DFT results

crystal & case & theory & remark & result \\
\hline
layered hexagonal AlN doped with 16.7 cat% Gd, held flat & zero external stress, random alloy modelled by one Al$_{40}$Gd$_8$N$_{48}$ SQS & HSE06 on r²SCAN+rVV10 geometries & this method missed its lab check; 4f levels left out & theoretical bandgap (counting any defect levels) 3.26 eV \\
Al$_{0.75}$Sc$_{0.25}$N (wurtzite), Zn content 2.08% and Zr content 2.08% of cation sites & zero external stress, random alloy modelled by one Al$_{34}$Sc$_{12}$ZrZnN$_{48}$ SQS & HSE06 & this method missed its lab check & theoretical bandgap (counting any defect levels) 4.58 eV \\
wurtzite Al0.67Sc0.33N with B on 8.33% of the cation sites & (0001) film at -1% biaxial strain, one quasi-random Al28Sc16B4N48 cell, lowest unconstrained path found for polarization reversal in 48 formula units & HSE06 on r²SCAN+rVV10 geometries & - & theoretical bandgap (at the transition state) 3.81 eV \\
polar orthorhombic (Pca21) Hf0.5Zr0.5O2 with Ce on 6.25% of the cation sites & (001) film at -2% biaxial strain, one quasi-random Hf15Zr15Ce2O64 cell, uniform polarization reversal with oxygen crossing the cation planes, through Pbcm & HSE06 on r²SCAN+rVV10 geometries & - & theoretical bandgap (at the transition state) 3.98 eV \\
Hf$_{0.5}$Zr$_{0.5}$O$_2$:(Lu,Nb) in the polar Pca2₁ phase, on 12.5% and 12.5% of cation sites respectively & zero external stress, random alloy modelled by one Hf$_{12}$Zr$_{12}$Lu$_4$Nb$_4$O$_{64}$ SQS & HSE06 on r²SCAN+rVV10 geometries & not checked against measurements & theoretical bandgap (counting any defect levels) 4.53 eV \\
ZrO$_2$ (polar orthorhombic Pca2₁) doped with Ba on 3.12% of the cation sublattice and charge-balanced by vacancies on 1.56% of O sites & zero external stress, random alloy modelled by one Zr$_{31}$BaO$_{63}$ SQS & HSE06 on r²SCAN+rVV10 geometries & not checked against measurements & theoretical bandgap (counting any defect levels) 5.29 eV \\
Ge-substituted anatase TiO$_2$ (3 Ge on Ti sites per 8 formula units) & single stress-free SQS cell, P2 & HSE06 on r²SCAN+rVV10 geometries & not checked against measurements & theoretical bandgap 3.97 eV \\
monoclinic (P21/c) HfO2 with Mg on 3.12% of the cation sites and compensating vacancies on 1.56% of the O sites & clamped to the polar phase's (001) plane at +1% biaxial strain, in its own lowest orientation, one quasi-random Hf31MgO63 cell & r²SCAN & not checked against measurements & theoretical bandgap (counting any defect levels) 4.56 eV \\
t-phase Hf$_{0.5}$Zr$_{0.5}$O$_2$ (P42/nmc) with 6.25% Sr (cation-site basis) and 3.12% compensating O vacancies (O-site basis) & +2% biaxial strain relative to the polar phase's (111) plane, lowest-energy orientation for this phase, one Hf$_{15}$Zr$_{15}$Sr$_2$O$_{62}$ SQS cell & HSE06 on r²SCAN+rVV10 geometries & not checked against measurements; the tetragonal cell is distorted, and is tetragonal only on average & theoretical bandgap (counting any defect levels) 5.39 eV \\
Hf$_{0.5}$Zr$_{0.5}$O$_2$ (polar orthorhombic Pca2₁) doped with Gd on 6.25% of the cation sublattice and charge-balanced by vacancies on 1.56% of O sites & ε = 0% (biaxial), (001) film, Hf$_{15}$Zr$_{15}$Gd$_2$O$_{63}$ SQS supercell, uniform P reversal, oxygen moving across the cation planes via a Pbcm structure & HSE06 on r²SCAN+rVV10 geometries & 4f levels left out & theoretical bandgap (at the transition state) 4.90 eV \\
tetragonal (P42/nmc) ZrO$_2$ co-doped with La on 6.25% and Ti on 3.12% of the cation sites, with compensating vacancies on 1.56% of the O sites & zero external stress, random alloy modelled by one Zr$_{29}$La$_2$TiO$_{63}$ SQS & LDA & not checked against measurements & theoretical bandgap (counting any defect levels) 3.61 eV \\
polar orthorhombic (Pca21) Hf0.5Zr0.5O2 with Mg on 3.12% of the cation sites and compensating vacancies on 1.56% of the O sites & clamped to the polar phase's (111) plane at -2% biaxial strain, in its own lowest orientation, one quasi-random Zr16Hf15MgO63 cell & LDA & not checked against measurements & theoretical bandgap (counting any defect levels) 3.67 eV \\
layered hexagonal AlN doped with 8.33 cat% Lu, held flat & in-plane lattice fixed to that of wurtzite (0001) at +1% biaxial strain, one Al$_{44}$Lu$_4$N$_{48}$ special quasirandom structure & r²SCAN+rVV10 & the same calculation in HSE06 missed its lab check & theoretical bandgap (counting any defect levels) 3.31 eV \\
titanium-doped Hf$_{0.5}$Zr$_{0.5}$O$_2$, monoclinic P21/c polymorph, 6.25% cation-site doping & +1% biaxial strain relative to the polar phase's (111) plane, lowest-energy orientation for this phase, one Hf$_{15}$Zr$_{15}$Ti$_2$O$_{64}$ SQS cell & HSE06 on r²SCAN+rVV10 geometries & not checked against measurements & theoretical bandgap (counting any defect levels) 4.92 eV \\
HfO$_2$:Sr (3.12 cat%) in the monoclinic P21/c phase with compensating V_O on 1.56% of sites & zero external stress, random alloy modelled by one Hf$_{31}$SrO$_{63}$ SQS & LDA & not checked against measurements & theoretical bandgap (counting any defect levels) 3.74 eV \\
Hf$_{0.25}$Zr$_{0.75}$O$_2$ (Pca2₁) & zero external stress, random alloy modelled by one Zr$_{24}$Hf$_8$O$_{64}$ SQS & HSE06 on r²SCAN+rVV10 geometries & - & theoretical bandgap 5.62 eV \\
wurtzite AlN with Sb on 8.33% of the cation sites & stress-free, one quasi-random Al44Sb4N48 cell & PBEsol & the same calculation in HSE06 missed its lab check & theoretical bandgap (counting any defect levels) 1.22 eV \\
lanthanum and tantalum co-doped ZrO$_2$, monoclinic P21/c polymorph, 3.12% and 3.12% of cation sites respectively & zero external stress, random alloy modelled by one Zr$_{30}$LaTaO$_{64}$ SQS & PBEsol & not checked against measurements & theoretical bandgap (counting any defect levels) 3.52 eV \\
Hf$_{0.5}$Zr$_{0.5}$O$_2$:Cd (9.38 cat%) in the monoclinic P21/c phase with compensating V_O on 4.69% of sites & zero external stress, random alloy modelled by one Zr$_{15}$Hf$_{14}$Cd$_3$O$_{61}$ SQS & LDA & not checked against measurements & theoretical bandgap (counting any defect levels) 3.04 eV \\
HfO$_2$ + 6.25 at.% Al (cation basis), orthorhombic Pbca, antipolar, with 1.56% of O sites empty to balance the dopant charge & +3% biaxial strain relative to the polar phase's (001) plane, lowest-energy orientation for this phase, one Hf$_{30}$Al$_2$O$_{63}$ SQS cell & HSE06 on r²SCAN+rVV10 geometries & not checked against measurements & theoretical bandgap (counting any defect levels) 5.38 eV \\
halite-type Ga$_{0.75}$Sc$_{0.25}$N with aluminum replacing 16.7% of the host cations & zero external stress, random alloy modelled by one Ga$_{28}$Sc$_{12}$Al$_8$N$_{48}$ SQS & HSE06 on r²SCAN+rVV10 geometries & this method missed its lab check & theoretical bandgap (counting any defect levels) 3.07 eV \\
rutile cell of 8 TiO$_2$ formula units in which hafnium replaces 1 of the titanium atoms & epitaxial (101) film fully strained on RuO$_2$, P$\bar{1}$ phase & DD-PBE0 on r²SCAN+rVV10 geometries & not checked against measurements; for one orientation of the dopants & theoretical bandgap 3.20 eV \\
Ge-doped polar orthorhombic Hf$_{0.5}$Zr$_{0.5}$O$_2$ (Pca2₁) with Ge on 6.25% of cation sites & zero stress, one Hf$_{15}$Zr$_{15}$Ge$_2$O$_{64}$ SQS supercell, coherent switching, oxygen moving across the cation planes, Pbcm pathway & HSE06 on r²SCAN+rVV10 geometries & - & theoretical bandgap (at the transition state) 5.25 eV \\
P42/nmc-phase HfO$_2$ (tetragonal) & film constrained in plane to the (101) net of the polar phase, biaxially strained by +3%, in its own energetically favored orientation & HSE06 on r²SCAN+rVV10 geometries & not checked against measurements; the tetragonal cell is distorted, and is tetragonal only on average & theoretical bandgap 6.51 eV \\